PBEsol on HSE06 geometries predicts that lanthanum replacing hafnium in baddeleyite-type hafnium oxide (charge 0, spin 1/2, about C1 symmetry, nucleus: O with 1 O at 2.10 Å and 4 Hf at 2.19 to 2.46 Å, 2.1 Å from the atom with the most spin) has a ¹⁷O isotropic hyperfine coupling constant of -52.7 MHz, an axial component of the ¹⁷O hyperfine tensor, (A∥ − A_iso)/2 of -61.4 MHz, an eQV_zz/h at the ¹⁷O nucleus of -5.63 MHz and a Voronoi atomic spin population ρ of 0.390 electrons. HSE06 hybrid DFT predicts that magnesium replacing silicon next to boron replacing silicon in alpha-quartz silica (charge 0, spin 1/2, about C1 symmetry, nucleus: O with 1 O at 1.33 Å and 1 Si at 1.72 Å, 1.33 Å from the atom with the most spin) has a ¹⁷O isotropic hyperfine coupling constant of -31.7 MHz, an axial component of the ¹⁷O hyperfine tensor, (A∥ − A_iso)/2 of -61.2 MHz, an eQV_zz/h at the ¹⁷O nucleus of -13.7 MHz, an EFG asymmetry parameter η of 0.35, a Voronoi atomic spin population ρ of 0.328 electrons and a spin-up minus spin-down s occupation in the atom's PAW sphere of 0.006 electrons.